Computed values

[r2SCAN] silicon, pair made of an interstitial F atom and substitutional Sb (F_i–Sb_Si), lowest-energy configuration for each charge state (remark: the pair may not be bound): min eig(Pij), elastic dipole tensor, q = +2, EF − E_VBM = 0 (positive for expansion) = 11.5 eV, intermediate principal double-force moment of the defect (elastic dipole, positive = expansive), charge +2, Fermi level at the top of the valence band = 11.6 eV, elastic dipole tensor, max. principal value (q = +2, EF at VBM, > 0 for expansion) = 23.8 eV
[r2SCAN molecular dynamics] bare (100) face of W, one impact of a neutral 25 eV He atom, incidence along the surface normal, impact parameter 0.42 Å with respect to first-layer W and 1.76 Å with respect to W at 1.5 Å depth, surface temperature 0 K, depth counted downward from the top host atom (remark: one trajectory, not a mean): projectile depth d(t = 13 fs) = -1.49 angstrom, projectile depth d(t = 15 fs) = -1.87 angstrom, projectile depth d(t = 16.9 fs) = -2.26 angstrom, projectile depth d(t = 20.8 fs) = -3.03 angstrom, projectile depth d(t = 22.7 fs) = -3.42 angstrom
[HISS] an O vacancy near the interface of Al2O3 on Ge(001), 0.4 Å into the amorphous Al2O3 from interface 1, the upper (001) face of Ge against Al2O3, total charge +1, reaction: H in the O vacancy → the vacancy + H on a nearby anion (remark: one path at one site in one model; an end point may not be fully relaxed; may include a change elsewhere in the stack; more than one step, with one saddle converged; the path dips below its end; the products have a lower arrangement; not checked against measurements): reverse barrier = 0.64 eV
[RPBE] H2O2 adsorbed on Ir(111), with a quarter layer of O in fcc hollows (2×2), coverage 0.98 per nm², intact (remark: not checked against measurements; at best metastable, as a reacted form is lower in r2SCAN+rVV10): E_slab+ads − E_slab − E_ads,free = -0.21 eV